First-principles data

| Crystal | Symmetry | Method | Remark | ΔE_f [eV/atom] |
|---|---|---|---|---|
| tetragonal Al2AsSb | P-4m2 | SCAN | doubtful: it includes the strain energy of another functional's geometry | -0.38 |
| monoclinic Ta2NbCN2 | Pm | r2SCAN meta-GGA | - | -1.05 |
| Ag2H6SeSO10 | P1 | vdW-DF-C09 | doubtful: it includes the strain energy of another functional's geometry | -0.85 |
| Rb2BaZnF6 | P4/mmm | PET-MAD-S 1.6+D3(BJ) (machine-learned potential) | - | -3.13 |